formula; symmetry; method; bulk modulus [GPa]
tetragonal TiAu2Zn; P4/mmm; PBEsol; 151
monoclinic ordered InP0.4As0.6; C2; GFN1-xTB (tight binding); 58
tetragonal NiCu2Si; I-4m2; PET-OMat-S (machine-learned potential); 165
Mg8Cu2AlZn; P422; PBEsol; 54
trigonal Ni2Ga2Pb; P-3m1; HSE06; 106
hexagonal MgNi2In; P6_3/mmc; SevenNet-0 (machine-learned potential); 102
orthorhombic TaZr2CN2; Imm2; PBEsol; 283
orthorhombic Sr2IrPtGe6; Amm2; PET-MAD-S 1.6 (machine-learned potential); 81